DFT results

Formula  Space group  Method  Intraband plasma frequency [eV]  Fermi velocity v$_F$ (rms) [×10⁵ m/s]  Electrical resistivity times electron MFP [×10⁻¹⁶ Ω m²]  Lowest plasma frequency ω$_p$ [eV]  Plasma frequency along the direction where it is highest [eV]  Resistivity × MFP along the best axis [×10⁻¹⁶ Ω m²]
zirconium tantalum carbide ZrTa$_3$C$_4$  I4/mmm  r²SCAN  6.96  8.55  8.90  6.15  7.33  8.21
Ca$_4$ZnGa intermetallic  P4/mmm  r²SCAN  3.94  4.98  17.7  3.79  4.02  17.5
YHfZn$_{17}$ intermetallic  R3m  r²SCAN  4.03  7.07  22.4  3.98  4.14  22.3
Ta$_4$W$_3$Cr intermetallic  P4/mmm  r²SCAN  6.61  6.08  7.57  5.60  7.06  6.52